Computed values

compound & symmetry & system & theory & remark & substitution energy [eV] \\
\hline
8H-ZnS & P63mc & Sb substituting for S (site 4 of 4), 1 in 24 & DFT (PBEsol) & - & 3.2 \\
Ca$_2$BiNbO$_6$ & Amm2 & Sr replacing Ca, on 1 of 8 sublattice sites & DFT (r2SCAN) & - & 0.0 \\
L10 NiCu & P4/mmm & Zn replacing Cu, on 1 of 16 sublattice sites & PET-OMat-S (machine-learned potential) & - & -0.6 \\
WMoTe$_4$ & P$\bar{6}$m2 & Nb replacing Mo, on 1 of 4 sublattice sites & optB86b-vdW & doubtful: it includes the strain energy of another functional's geometry & -0.4 \\
SnSi$_4$C$_5$ & P3m1 & Ge replacing Sn, on 1 of 4 sublattice sites & r²SCAN+rVV10 & doubtful: it includes the strain energy of another functional's geometry & -1.8 \\
Ga$_2$AlP$_3$ & Cm & Se replacing P (next to 1 Al and 3 Ga), on 1 of 15 sublattice sites & DFT (r2SCAN) & - & 0.9 \\
Ta2SSe3 & P3m1 & I substituting for Se (site 3 of 3), 1 in 12 & DFT (r2SCAN) & doubtful: it includes the strain energy of another functional's geometry & 0.1 \\
InCu3O2 & R-3m & P substituting for O, 1 in 8 & DFT (PBE) & doubtful & 1.9 \\
chalcopyrite CuGaSe$_2$ & - & Mn replacing Cu, 1-in-8 doping, with -1.6% equibiaxial strain parallel to (001) & DFT (PBEsol) & - & 1.1 \\
Ba2OI2 & Ibam & P substituting for O, 1 in 10 & r²SCAN+rVV10 & doubtful: it includes the strain energy of another functional's geometry & 6.0 \\
Mg2AgCuAs2 & P-4m2 & Pb substituting for As, 1 in 8 & DFT (PBE) & - & 1.4 \\
maslovite (PtBiTe) & - & Cl replacing Te, on 1 of 8 sublattice sites & DFT (LDA) & doubtful: it includes the strain energy of another functional's geometry & 0.0 \\